First-principles data

With DFT-r2SCAN, we obtain for LaYSi₂O₇ in C2 a VRH shear modulus G of 47.63 GPa, an aggregate Young's modulus Y (VRH) of 127.5 GPa, a Hill-averaged Poisson ratio of 0.338, a polycrystalline longitudinal sound velocity of 6.694 km s⁻¹, a shear sound speed (polycrystalline) of 3.309 km s⁻¹ and a Debye temperature Θ_D from the average sound velocity of 461.7 K.
With PET-OMAD-S (machine-learned potential), we obtain for intermetallic Y₂PdCuAl₄ in Amm2 a VRH shear modulus G of 49.06 GPa, an aggregate Young's modulus Y (VRH) of 124.1 GPa, a Hill-averaged Poisson ratio of 0.264, a polycrystalline longitudinal sound velocity of 5.417 km s⁻¹, a shear sound speed (polycrystalline) of 3.065 km s⁻¹ and a Debye temperature Θ_D from the average sound velocity of 386.4 K.